Computed values

formula & system & functional & remark & result \\
\hline
SiGe (F-43m) with Ga replacing 0.926% of the Ge atoms (2.2×10²⁰ cm⁻³) & ordered alloy, periodic array of neutral dopants, at the undoped r2SCAN lattice, no spin-orbit coupling & LAK on r2SCAN geometries & not checked against measurements & EV(doped) − EV(undoped) with the host cores aligned 0.043 eV; retained spectral weight at the valence band maximum (VBM) 97 %; VBM weight on Ga 1.6 %; shift of the conduction band minimum on doping, referenced to the host atomic cores 0.017 eV; band-unfolding weight of the CBM state 99 %; Ga contribution to the conduction band minimum 0.3 % \\
Si3Ge (P-4m2) doped with arsenic to 7.5×10²⁰ cm⁻³ (6.25% of the germanium sites) & ordered alloy, periodic array of neutral dopants, at the undoped r2SCAN lattice, no spin-orbit coupling & LAK on r2SCAN geometries & not checked against measurements & EV(doped) − EV(undoped) with the host cores aligned -0.059 eV; retained spectral weight at the valence band maximum (VBM) 99 %; VBM weight on As 1.4 %; shift of the conduction band minimum on doping, referenced to the host atomic cores -0.117 eV; band-unfolding weight of the CBM state 93 %; As contribution to the conduction band minimum 5.8 % \\
GaAs (F-43m) with Si on 6.25% of the Ga sites (1.4×10²¹ cm⁻³) & periodic array of neutral dopants, at the undoped r2SCAN lattice, no spin-orbit coupling & LAK on r2SCAN geometries & not checked against measurements & EV(doped) − EV(undoped) with the host cores aligned -0.108 eV; retained spectral weight at the valence band maximum (VBM) 98 %; VBM weight on Si 0.8 %; shift of the conduction band minimum on doping, referenced to the host atomic cores -0.182 eV; band-unfolding weight of the CBM state 95 %; Si contribution to the conduction band minimum 4.8 % \\
yttrium-doped In2O3 (Ia-3) containing 9.5×10²⁰ cm⁻³ of substitutional Y_In (3.12% of that sublattice) & periodic array of neutral dopants, site beside 6 O, at the undoped r2SCAN lattice, site symmetry 2, no spin-orbit coupling & LAK on r2SCAN geometries & not checked against measurements; another form is close in energy, and other methods may prefer it & EV(doped) − EV(undoped) with the host cores aligned -0.016 eV; retained spectral weight at the valence band maximum (VBM) 97 %; VBM weight on Y 0.2 %; shift of the conduction band minimum on doping, referenced to the host atomic cores 0.095 eV; band-unfolding weight of the CBM state 96 %; Y contribution to the conduction band minimum 0.7 % \\
SnO2:Si (P42/mnm, 6.25% of the Sn sublattice, [Si] = 1.7×10²¹ cm⁻³) & periodic array of neutral dopants, at the undoped r2SCAN lattice, no spin-orbit coupling & LAK on r2SCAN geometries & not checked against measurements & EV(doped) − EV(undoped) with the host cores aligned 0.201 eV; retained spectral weight at the valence band maximum (VBM) 87 %; VBM weight on Si 0.0 %; shift of the conduction band minimum on doping, referenced to the host atomic cores -0.084 eV; band-unfolding weight of the CBM state 99 %; Si contribution to the conduction band minimum 2.2 % \\
SnO2:Bi (P42/mnm, 6.25% of the Sn sublattice, [Bi] = 1.7×10²¹ cm⁻³) & periodic array of neutral dopants, at the undoped r2SCAN lattice, no spin-orbit coupling & HSE06 on r2SCAN geometries & not checked against measurements & EV(doped) − EV(undoped) with the host cores aligned -0.028 eV; retained spectral weight at the valence band maximum (VBM) 99 %; VBM weight on Bi 0.0 %; exchange splitting of the valence band maximum (minority minus majority spin) 0.028 eV \\
monoclinic Ga2O3 (β phase, C2/m) with a substitutional F density of 9.5×10²⁰/cm³ (1.67% of the O lattice sites) & periodic array of neutral dopants, site beside 3 Ga (1 of them tetrahedral), at the undoped r2SCAN lattice, site symmetry m, no spin-orbit coupling & TASK on r2SCAN geometries & not checked against measurements; another form is close in energy, and other methods may prefer it & EV(doped) − EV(undoped) with the host cores aligned -0.026 eV; retained spectral weight at the valence band maximum (VBM) 95 %; VBM weight on F 0.1 %; shift of the conduction band minimum on doping, referenced to the host atomic cores -0.103 eV; band-unfolding weight of the CBM state 99 %; F contribution to the conduction band minimum 0.5 % \\
Ge (Fd-3m) doped with 0.463 at.% substitutional N (2.0×10²⁰ cm⁻³) & periodic array of neutral dopants, at the undoped r2SCAN lattice, no spin-orbit coupling, conduction band edge taken at L & TASK on r2SCAN geometries & not checked against measurements & EV(doped) − EV(undoped) with the host cores aligned -0.025 eV; retained spectral weight at the valence band maximum (VBM) 97 %; VBM weight on N 0.6 %; shift of the conduction band minimum on doping, referenced to the host atomic cores 0.019 eV; band-unfolding weight of the CBM state 89 %; N contribution to the conduction band minimum 0.7 % \\
SiGe (F-43m) with C replacing 3.12% of the Si atoms (7.3×10²⁰ cm⁻³) & ordered alloy, periodic array of neutral dopants, at the undoped r2SCAN lattice, no spin-orbit coupling & LAK on r2SCAN geometries & not checked against measurements & EV(doped) − EV(undoped) with the host cores aligned -0.004 eV; retained spectral weight at the valence band maximum (VBM) 97 %; VBM weight on C 1.4 %; shift of the conduction band minimum on doping, referenced to the host atomic cores -0.013 eV; band-unfolding weight of the CBM state 91 %; C contribution to the conduction band minimum 3.3 % \\
Ge (Fd-3m) doped with 0.463 at.% substitutional Bi (2.0×10²⁰ cm⁻³) & periodic array of neutral dopants, at the undoped r2SCAN lattice, no spin-orbit coupling, conduction band edge taken at L & TASK on r2SCAN geometries & not checked against measurements & EV(doped) − EV(undoped) with the host cores aligned -0.014 eV; retained spectral weight at the valence band maximum (VBM) 100 %; VBM weight on Bi 0.6 %; shift of the conduction band minimum on doping, referenced to the host atomic cores -0.037 eV; band-unfolding weight of the CBM state 98 %; Bi contribution to the conduction band minimum 1.3 % \\
SiGe (F-43m) with Bi replacing 3.7% of the Ge atoms (8.7×10²⁰ cm⁻³) & ordered alloy, periodic array of neutral dopants, at the undoped r2SCAN lattice, no spin-orbit coupling & HSE06 on r2SCAN geometries & not checked against measurements & EV(doped) − EV(undoped) with the host cores aligned -0.026 eV; retained spectral weight at the valence band maximum (VBM) 99 %; VBM weight on Bi 3.4 %; shift of the conduction band minimum on doping, referenced to the host atomic cores -0.109 eV; band-unfolding weight of the CBM state 94 %; Bi contribution to the conduction band minimum 5.5 % \\
GaN (P63mc) with Ge on 2.08% of the Ga sites (9.2×10²⁰ cm⁻³) & periodic array of neutral dopants, at the undoped r2SCAN lattice, no spin-orbit coupling & HSE06 on r2SCAN geometries & not checked against measurements & EV(doped) − EV(undoped) with the host cores aligned -0.039 eV; retained spectral weight at the valence band maximum (VBM) 98 %; VBM weight on Ge 0.2 %; shift of the conduction band minimum on doping, referenced to the host atomic cores -0.166 eV; band-unfolding weight of the CBM state 99 %; Ge contribution to the conduction band minimum 1.6 % \\